Computed values

ordered Zr₀.₅Hf₀.₅O₂ in #7 / r²SCAN / average nearest-neighbor distance around Hf (CN = 5): 2.101 Å